| Crystal | Space group | Case | Method | Result |
|---|---|---|---|---|
| hexagonal LaZn5 intermetallic | #191 | (30-31) surface | r²SCAN | work function 3.6 eV |
| monoclinic lanthanum oxyorthosilicate | - | - | Boltzmann equation in r2SCAN | share of the lattice thermal conductivity that is tunnelling between modes at 300 K by the Boltzmann equation in r2SCAN 15.45 %; ratio of the best direction's lattice thermal conductivity to the worst's at 300 K by the Boltzmann equation in r2SCAN 1.37; lattice thermal conductivity in its worst direction at 300 K by the Boltzmann equation in r2SCAN 2.65 W/(m K); mean width of the phonons, as a share of their frequency, at 300 K by the Boltzmann equation in r2SCAN 2.59 %; mean lattice thermal conductivity in r2SCAN at 300 K 3.1 W/(m K) |
| tetragonal Sc4AsS3 | #139 | - | r²SCAN | resistivity at 300 K of a square wire 8 nm wide in r2SCAN, with any correction for spin-orbit coupling 34.8 μΩ cm; Drude lifetime of the electrons at 300 K in r2SCAN, with any correction for spin-orbit coupling 6.4 fs; phonon-limited resistivity at 77 K by Ziman's formula in r2SCAN, with any correction for spin-orbit coupling 3.54 μΩ cm; plasma energy in r2SCAN 5.44 eV; rise of the phonon-limited resistivity with temperature at 300 K in r2SCAN, with any correction for spin-orbit coupling 0.370 % per K; ratio of the highest to the lowest resistivity by direction in r2SCAN, with any correction for spin-orbit coupling 1.03 |
| rhombohedral Ba2BiSbO6(11-20) surface | #148 | - | r²SCAN | surface energy 0.7 J/m² |
| tetragonal lanthanum iron rhodium germanide LaFeRhGe2 | #119 | - | r²SCAN | bulk modulus 111 GPa |
| TlMo3S3 | P63/m | - | r2SCAN+rVV10 | density 6.80 g/cm³; energy above competing phases -25 meV/atom; cohesive energy 4.90 eV/atom |
| trigonal LaScTeO6 | #163 | - | r²SCAN | volume 14 Å³ per atom |
| La3B2N3 | P2/m | - | r²SCAN | bulk modulus 109 GPa |
| W7MoSe16 | P-6m2 | - | r2SCAN+rVV10 | shear modulus 38 GPa; Young's modulus 91 GPa |
| orthorhombic calcium platinum germanide CaPtGe | #62 | - | r²SCAN | mean ε2 of the transitions between bands from 800 to 2500 nm 32.1; mean absorption of a small sphere in water from 700 to 1350 nm 6.8 μm² per μm³; mean absorption of a small sphere in water from 400 to 700 nm 23.4 μm² per μm³ |
| CaSc4Au5 | P4/mmm | (105) surface | r²SCAN | surface energy 1.1 J/m² |
| monoclinic Ho2Fe2Si2C | #12 | - | r2SCAN+DMFT at 600 K with a fixed double counting, paramagnetic, from the conductivity under 0.5 eV | plasma energy of the conductivity under 0.5 eV by DMFT 2.73 eV |